Calculations on Mg on Hf's site next to W on Hf's site in HfZrO4 (Pc) (polar orthorhombic phase, Hf and Zr in alternate (001) planes, charge -1, spin 1/2, about C1 symmetry, nucleus: Zr with 7 O at 2.02 to 2.26 Å, 3.44 Å from the atom with the most spin) with r2SCAN on HSE06 geometries (remark: hardly checked against measurements for such a metal; the isotropic part is numerically unsure by about 3 MHz; the isotropic part lacks core polarization; in a test radical the isotropic part was over 25% off the all-electron value) yield an isotropic ⁹¹Zr HFCC of -13.4 MHz.
With PBEsol on HSE06 geometries, we obtain for a defect pair of a niobium substitutional on zirconium and a hydrogen interstitial defect (Nb(Zr)–H(i)) in monoclinic ZrO2 (charge +1, spin 1/2, about C1 symmetry, nucleus: Zr with 7 O at 2.05 to 2.26 Å, 3.54 Å from the atom with the most spin) (remark: hardly checked against measurements for such a metal; the isotropic part is numerically unsure by about 3 MHz; the isotropic part lacks core polarization) an isotropic ⁹¹Zr HFCC of -5.61 MHz.